| Compound | Functional | Result |
|---|---|---|
| Zn0.5625Cd0.4375Se/Hg0.0625Zn0.8125Cd0.125Se on Zn0.75Cd0.25Se(001) | HSE06 + SOC | ΔE_c (Hg₀.₀₆₂₅Zn₀.₈₁₂₅Cd₀.₁₂₅Se relative to Zn₀.₅₆₂₅Cd₀.₄₃₇₅Se) 0.115 eV; ΔE_v (Zn₀.₅₆₂₅Cd₀.₄₃₇₅Se relative to Hg₀.₀₆₂₅Zn₀.₈₁₂₅Cd₀.₁₂₅Se) -0.0102 eV; calculated E_g(Zn₀.₅₆₂₅Cd₀.₄₃₇₅Se) 1.79 eV; calculated E_g(Hg₀.₀₆₂₅Zn₀.₈₁₂₅Cd₀.₁₂₅Se) 1.89 eV |
| orthorhombic PbZrO₃ (100)/cubic ScNiSb (110), coincidence cell 2 | r2SCAN+rVV10 with HSE06 band edges | ΔE_v (PbZrO₃ relative to ScNiSb) -2.49 eV; ΔE_c (PbZrO₃ relative to ScNiSb) 0.682 eV |
| L12 Ni₃Si (111) deposited on hexagonal MoSe₂ (0001) | r2SCAN+rVV10 | smallest cross-interface atomic separation 2.40 Å; interfacial dipole shift 0.495 eV |
| hexagonal AuSn (101̄1) deposited on cubic PbSe (100) | r2SCAN+rVV10 | smallest cross-interface atomic separation 2.66 Å; interfacial dipole shift 0.584 eV |
| tetragonal BaSrTi₂O₆ (100) [perovskite (110)] deposited on orthorhombic BaMgF₄ (010) | r2SCAN+rVV10 | interface separation energy 0.817 J/m^2; smallest cross-interface atomic separation 2.55 Å; interfacial dipole shift 0.140 eV |
| GaAs–In₀.₁₈₇₅Al₀.₅Ga₀.₃₁₂₅P heterointerface, (110) orientation, at the in-plane lattice constant of GaAs | HSE06 + SOC | ΔE_c (In₀.₁₈₇₅Al₀.₅Ga₀.₃₁₂₅P relative to GaAs) 0.107 eV; ΔE_v (GaAs relative to In₀.₁₈₇₅Al₀.₅Ga₀.₃₁₂₅P) 0.676 eV; calculated E_g(GaAs) 1.30 eV; calculated E_g(In₀.₁₈₇₅Al₀.₅Ga₀.₃₁₂₅P) 2.09 eV |
| monoclinic Ga₂O₃ (100) deposited on orthorhombic AlInN₂ (010) [wurtzite (10-10)] | r2SCAN+rVV10 | interface separation energy 1.59 J/m^2; smallest cross-interface atomic separation 1.96 Å; interfacial dipole shift 0.310 eV |
| P63mc AlN(0001)A on P63mc ZnO(0001)B, fit 4 | r2SCAN+rVV10 | interface separation energy 5.01 J/m^2; smallest cross-interface atomic separation 1.82 Å |